Calculated properties

Re on Zr's site in ZrO2 (P42/nmc) was studied in DD-RSH-CAM, where its minimum Re–O interatomic distance in charge state 0 equals 1.99 Å, its off-center displacement of Re (charge state 0) equals 0.01 Å, its minimum Re–O interatomic distance in charge state -1 equals 2.09 Å and its off-center displacement of Re (charge state -1) equals 0.00 Å.
Within r2SCAN, Re at the Ta position in B-Ta2O5 (#15) is found to have a minimum Re–O interatomic distance in charge state 0 of 1.82 Å, an off-center displacement of Re (charge state 0) of 0.10 Å, a minimum Re–O interatomic distance in charge state -1 of 1.92 Å, an off-center displacement of Re (charge state -1) of 0.12 Å, a minimum Re–O interatomic distance in charge state -2 of 1.96 Å and an off-center displacement of Re (charge state -2) of 0.27 Å.
Re at the La position in hexagonal La2O3 was studied in r2SCAN, where its minimum Re–O interatomic distance in charge state +4 equals 1.88 Å, its off-center displacement of Re (charge state +4) equals 0.23 Å, its minimum Re–O interatomic distance in charge state +3 equals 1.75 Å, its off-center displacement of Re (charge state +3) equals 0.41 Å, its minimum Re–O interatomic distance in charge state +2 equals 1.87 Å and its off-center displacement of Re (charge state +2) equals 0.43 Å.
Re at the Si position in N2 O1 Si2 (#36) was studied in DD-RSH-CAM, where its minimum Re–O interatomic distance in charge state +3 equals 1.75 Å, its off-center displacement of Re (charge state +3) equals 0.04 Å, its minimum Re–O interatomic distance in charge state +2 equals 1.77 Å, its off-center displacement of Re (charge state +2) equals 0.08 Å, its minimum Re–O interatomic distance in charge state +1 equals 1.79 Å and its off-center displacement of Re (charge state +1) equals 0.17 Å.
Within DD-RSH-CAM, Re on Mg's site in MgO (Fm-3m) is found to have a minimum Re–O interatomic distance in charge state +2 of 2.03 Å, an off-center displacement of Re (charge state +2) of 0.00 Å, a minimum Re–O interatomic distance in charge state +1 of 2.05 Å, an off-center displacement of Re (charge state +1) of 0.01 Å, a minimum Re–O interatomic distance in charge state 0 of 2.16 Å and an off-center displacement of Re (charge state 0) of 0.00 Å.
Within r2SCAN, Re at the Sn position in rutile SnO2 is found to have a minimum Re–O interatomic distance in charge state +2 of 1.91 Å, an off-center displacement of Re (charge state +2) of 0.00 Å, a minimum Re–O interatomic distance in charge state +1 of 1.96 Å, an off-center displacement of Re (charge state +1) of 0.00 Å, a minimum Re–O interatomic distance in charge state 0 of 2.04 Å and an off-center displacement of Re (charge state 0) of 0.00 Å.
Within HSE06, Re at the Al position in sapphire (Al2O3) is found to have a minimum Re–O interatomic distance in charge state -2 of 2.14 Å and an off-center displacement of Re (charge state -2) of 0.15 Å.